Simulation summary

formula, space group, system, method, remark, maximum zone-center phonon frequency (no LO-TO splitting) [cm^-1]
Ca2SrF6, "P-31m, No. 162", "+1.6% biaxial strain in the (0001) plane, other dimensions held", PET-OMat-S (machine-learned potential), without LO-TO splitting, 356